Calculated properties

Compound & Space group & Theory & Heat of formation [eV atom⁻¹] \\
\hline
SrCuF4 & I4/mcm & SevenNet-l3i5 (machine-learned potential) & -2.80 \\
PBiO5 & C2/c & TM & -1.52 \\